Computed values

We ran r²SCAN+rVV10 on CuZn5S5Br (space group Pmc21) and found that its weighted surface energy of the Wulff shape is 0.37 J/m², its fraction of the Wulff shape covered by the predominant {hkl} family is 62 %, its Wulff shape flatness is 2.85 and its formation energy E_f of 5 nm NPs is -0.775 eV/atom. We ran r2SCAN on CoNi (space group #187) and found that its weighted surface energy of the Wulff shape is 2.45 J/m², its fraction of the Wulff shape covered by the predominant {hkl} family is 33 %, its Wulff shape flatness is 1.01, its elongation of the crystal's equilibrium form is 1, its sphericity (Wulff construction) is 0.95 and its formation energy E_f of 5 nm NPs is 0.212 eV/atom. When Ni5Cu10C2 (space group #156) is calculated with r2SCAN, the weighted surface energy of the Wulff shape is 0.67 J/m², the fraction of the Wulff shape covered by the predominant {hkl} family is 77 %, the Wulff shape flatness is 6.43, the elongation of the crystal's equilibrium form is 1, the sphericity (Wulff construction) is 0.54 and the formation energy E_f of 5 nm NPs is 0.187 eV/atom. We ran r²SCAN+D4 on CdGe2I2Br4 (space group #164) and found that its weighted surface energy of the Wulff shape is 0.14 J/m², its fraction of the Wulff shape covered by the predominant {hkl} family is 36 %, its Wulff shape flatness is 1.87, its elongation of the crystal's equilibrium form is 1, its sphericity (Wulff construction) is 0.89 and its formation energy E_f of 5 nm NPs is -0.593 eV/atom. We ran r2SCAN on ThCl4 (space group I41/amd) (face: (0 0 1)) and found that its weighted surface energy of the Wulff shape is 0.12 J/m², its Wulff shape flatness is 1.62, its elongation of the crystal's equilibrium form is 1, its sphericity (Wulff construction) is 0.82, its formation energy E_f of 5 nm NPs is -2.473 eV/atom and its relative area of the {001} form in the equilibrium morphology is 0.0 %. When LiSc2I2Br (space group #139) (face: (0 0 1)) is calculated with r²SCAN+rVV10, the weighted surface energy of the Wulff shape is 0.29 J/m², the fraction of the Wulff shape covered by the predominant {hkl} family is 52 %, the Wulff shape flatness is 2.7, the elongation of the crystal's equilibrium form is 1, the sphericity (Wulff construction) is 0.79 and the formation energy E_f of 5 nm NPs is -1.062 eV/atom. When IrPdSi (space group #216) is calculated with r2SCAN, the weighted surface energy of the Wulff shape is 1.96 J/m², the fraction of the Wulff shape covered by the predominant {hkl} family is 46 %, the Wulff shape flatness is 1, the elongation of the crystal's equilibrium form is 1, the sphericity (Wulff construction) is 0.96 and the formation energy E_f of 5 nm NPs is -0.404 eV/atom. When Nb3Se8Br4 (space group P-1) is calculated with r²SCAN+rVV10, the weighted surface energy of the Wulff shape is 0.20 J/m², the fraction of the Wulff shape covered by the predominant {hkl} family is 36 %, the Wulff shape flatness is 1.56, the elongation of the crystal's equilibrium form is 1.5, the sphericity (Wulff construction) is 0.84 and the formation energy E_f of 5 nm NPs is -0.747 eV/atom. When Y2O2(O2) (space group #12) is calculated with r²SCAN+rVV10, the weighted surface energy of the Wulff shape is 0.96 J/m², the fraction of the Wulff shape covered by the predominant {hkl} family is 45 %, the Wulff shape flatness is 1.55, the elongation of the crystal's equilibrium form is 1.09, the sphericity (Wulff construction) is 0.81 and the formation energy E_f of 5 nm NPs is -3.144 eV/atom. When Th2Fe2I (space group P63/mmc) (face: (0 0 1)) is calculated with r2SCAN, the weighted surface energy of the Wulff shape is 0.66 J/m², the fraction of the Wulff shape covered by the predominant {hkl} family is 57 %, the Wulff shape flatness is 2.86, the elongation of the crystal's equilibrium form is 1, the sphericity (Wulff construction) is 0.77 and the formation energy E_f of 5 nm NPs is -0.203 eV/atom. When corundum-type Ti2O3 (space group #167) is calculated with r2SCAN, the weighted surface energy of the Wulff shape is 1.37 J/m², the fraction of the Wulff shape covered by the predominant {hkl} family is 62 %, the Wulff shape flatness is 1, the elongation of the crystal's equilibrium form is 1.16, the sphericity (Wulff construction) is 0.92 and the formation energy E_f of 5 nm NPs is -3.048 eV/atom. We ran r2SCAN on Cs2Ba5Nb6O21 (space group #166) and found that its weighted surface energy of the Wulff shape is 0.41 J/m², its fraction of the Wulff shape covered by the predominant {hkl} family is 67 %, its Wulff shape flatness is 3.57, its elongation of the crystal's equilibrium form is 1 and its formation energy E_f of 5 nm NPs is -2.966 eV/atom. We ran r2SCAN on SrPtO3 (space group Pnma) and found that its weighted surface energy of the Wulff shape is 0.77 J/m², its fraction of the Wulff shape covered by the predominant {hkl} family is 61 %, its Wulff shape flatness is 1.19, its elongation of the crystal's equilibrium form is 2.9, its sphericity (Wulff construction) is 0.79 and its formation energy E_f of 5 nm NPs is -1.607 eV/atom. We ran r2SCAN on KSrTiTaN4 (space group #129) and found that its weighted surface energy of the Wulff shape is 0.49 J/m², its fraction of the Wulff shape covered by the predominant {hkl} family is 73 %, its Wulff shape flatness is 5.22, its elongation of the crystal's equilibrium form is 1, its sphericity (Wulff construction) is 0.60 and its formation energy E_f of 5 nm NPs is -1.219 eV/atom. We ran r2SCAN on Ta5W17GeAs (space group #107) and found that its weighted surface energy of the Wulff shape is 0.80 J/m², its fraction of the Wulff shape covered by the predominant {hkl} family is 82 %, its Wulff shape flatness is 8.85, its elongation of the crystal's equilibrium form is 1 and its sphericity (Wulff construction) is 0.47. We ran r2SCAN on Rh (space group #194) and found that its weighted surface energy of the Wulff shape is 2.40 J/m², its fraction of the Wulff shape covered by the predominant {hkl} family is 40 %, its Wulff shape flatness is 1, its elongation of the crystal's equilibrium form is 1.01, its sphericity (Wulff construction) is 0.94 and its formation energy E_f of 5 nm NPs is 0.285 eV/atom. We ran r²SCAN+rVV10 on Hf6Ge7Se7 (space group #12) and found that its weighted surface energy of the Wulff shape is 0.72 J/m², its fraction of the Wulff shape covered by the predominant {hkl} family is 60 %, its Wulff shape flatness is 2.96, its elongation of the crystal's equilibrium form is 1.03, its sphericity (Wulff construction) is 0.74 and its formation energy E_f of 5 nm NPs is -0.841 eV/atom. We ran r2SCAN on W5Ge3 (space group #99) and found that its weighted surface energy of the Wulff shape is 1.42 J/m², its fraction of the Wulff shape covered by the predominant {hkl} family is 40 %, its Wulff shape flatness is 1.59, its elongation of the crystal's equilibrium form is 1, its sphericity (Wulff construction) is 0.83 and its formation energy E_f of 5 nm NPs is 0.433 eV/atom. We ran r2SCAN on MgZr3N4 (space group #221) (face: (3 1 1)) and found that its weighted surface energy of the Wulff shape is 1.51 J/m², its fraction of the Wulff shape covered by the predominant {hkl} family is 100 %, its Wulff shape flatness is 1, its elongation of the crystal's equilibrium form is 1, its sphericity (Wulff construction) is 0.81 and its formation energy E_f of 5 nm NPs is -1.649 eV/atom. When Ti29S30 (space group #8) is calculated with PBEsol, the weighted surface energy of the Wulff shape is 1.20 J/m², the fraction of the Wulff shape covered by the predominant {hkl} family is 51 %, the Wulff shape flatness is 1.9, the elongation of the crystal's equilibrium form is 1.18, the sphericity (Wulff construction) is 0.80 and the formation energy E_f of 5 nm NPs is -1.457 eV/atom. When ZrO2 (amorphous) is measured, the mean surface energy is 0.7 J/m² (surface enthalpy, derived from experimental data). We ran r2SCAN on ZrO2 (space group Pbca) (face: (4 1 1)) and found that its weighted surface energy of the Wulff shape is 1.30 J/m², its Wulff shape flatness is 1, its elongation of the crystal's equilibrium form is 1.02, its sphericity (Wulff construction) is 0.92 and its formation energy E_f of 5 nm NPs is -3.611 eV/atom. We ran r2SCAN on Ti7V2PbSnC8 (space group #156) (face: (0 1 7)) and found that its weighted surface energy of the Wulff shape is 0.57 J/m², its fraction of the Wulff shape covered by the predominant {hkl} family is 71 %, its Wulff shape flatness is 5.54, its elongation of the crystal's equilibrium form is 1, its sphericity (Wulff construction) is 0.56 and its formation energy E_f of 5 nm NPs is -0.665 eV/atom. When NaLaSi4 (space group #164) (face: (0 0 1)) is calculated with r2SCAN, the weighted surface energy of the Wulff shape is 0.64 J/m², the fraction of the Wulff shape covered by the predominant {hkl} family is 24 %, the Wulff shape flatness is 1.43, the elongation of the crystal's equilibrium form is 1, the sphericity (Wulff construction) is 0.93 and the formation energy E_f of 5 nm NPs is -0.193 eV/atom. We ran r²SCAN+rVV10 on RbGaGe (space group #129) and found that its weighted surface energy of the Wulff shape is 0.28 J/m², its fraction of the Wulff shape covered by the predominant {hkl} family is 60 %, its Wulff shape flatness is 2.96, its elongation of the crystal's equilibrium form is 1, its sphericity (Wulff construction) is 0.74 and its formation energy E_f of 5 nm NPs is -0.127 eV/atom. We ran r2SCAN on GdTiTaO6 (space group #19) and found that its weighted surface energy of the Wulff shape is 1.19 J/m², its fraction of the Wulff shape covered by the predominant {hkl} family is 43 %, its Wulff shape flatness is 1.07, its elongation of the crystal's equilibrium form is 1.05, its sphericity (Wulff construction) is 0.90 and its formation energy E_f of 5 nm NPs is -3.340 eV/atom. We ran PBEsol on Y2Si2O7 (space group #54) and found that its weighted surface energy of the Wulff shape is 0.63 J/m², its fraction of the Wulff shape covered by the predominant {hkl} family is 46 %, its Wulff shape flatness is 1.64, its elongation of the crystal's equilibrium form is 1.04, its sphericity (Wulff construction) is 0.78 and its formation energy E_f of 5 nm NPs is -3.160 eV/atom. When EuCuSb (space group #194) is calculated with r²SCAN+rVV10, the weighted surface energy of the Wulff shape is 1.02 J/m², the fraction of the Wulff shape covered by the predominant {hkl} family is 51 %, the Wulff shape flatness is 1.07, the elongation of the crystal's equilibrium form is 1, the sphericity (Wulff construction) is 0.95 and the formation energy E_f of 5 nm NPs is -0.650 eV/atom. When Na2Au (space group #140) is calculated with r²SCAN+rVV10, the weighted surface energy of the Wulff shape is 0.49 J/m², the fraction of the Wulff shape covered by the predominant {hkl} family is 26 %, the Wulff shape flatness is 1, the elongation of the crystal's equilibrium form is 1.05, the sphericity (Wulff construction) is 0.97 and the formation energy E_f of 5 nm NPs is -0.142 eV/atom. We ran r2SCAN on Ti3O (space group #182) and found that its weighted surface energy of the Wulff shape is 2.12 J/m², its Wulff shape flatness is 1, its elongation of the crystal's equilibrium form is 1.11, its sphericity (Wulff construction) is 0.95 and its formation energy E_f of 5 nm NPs is -1.288 eV/atom. We ran r2SCAN on ZrTiO4 (space group C2/c) and found that its weighted surface energy of the Wulff shape is 1.12 J/m², its fraction of the Wulff shape covered by the predominant {hkl} family is 31 %, its Wulff shape flatness is 1.58, its elongation of the crystal's equilibrium form is 1.24, its sphericity (Wulff construction) is 0.88 and its formation energy E_f of 5 nm NPs is -3.435 eV/atom. We ran r²SCAN+rVV10 on La29As24Te4Se3 (space group #12) and found that its weighted surface energy of the Wulff shape is 0.50 J/m², its fraction of the Wulff shape covered by the predominant {hkl} family is 52 %, its Wulff shape flatness is 2.29 and its formation energy E_f of 5 nm NPs is -1.694 eV/atom. When Si9N11 (space group P6/m) is calculated with r2SCAN, the weighted surface energy of the Wulff shape is 1.36 J/m², the fraction of the Wulff shape covered by the predominant {hkl} family is 78 %, the Wulff shape flatness is 1, the elongation of the crystal's equilibrium form is 2.37, the sphericity (Wulff construction) is 0.83 and the formation energy E_f of 5 nm NPs is -0.963 eV/atom.